Computed values

transition-state theory on r2SCAN+rVV10 predicts that (cyclopentadienyl)tris(dimethylamido)zirconium adsorbed on a full inhibitor layer of aniline (bound by aniline + OH* → C6H6N* + H2O; 4.2 per nm²) on amorphous HfO2 with 6.7 OH per 100 Å² of surface (1.19 nm² surface unit cell, gas-phase pressure of 10 Pa) (remark: not checked against measurements; one patch of a glass that a learned potential made; with estimated vibrations) has a log10 of the equilibrium fractional coverage by the intact molecule, ignoring reactions (250 °C) of -8.8. transition-state theory on r2SCAN+rVV10 predicts that H2 adsorbed on amorphous Ta2O5 with 4.7 OH/nm² after Ru(chd)(CO)3 → Ru(chd)(CO)2* + CO (1.27 nm² surface unit cell, gas-phase pressure of 10 Pa) (remark: not checked against measurements; one patch of a glass that a learned potential made; the precursor's own reaction is doubtful; the slab has a lower form) has a log10 of the equilibrium fractional coverage by the intact molecule, ignoring reactions (250 °C) of -7.4.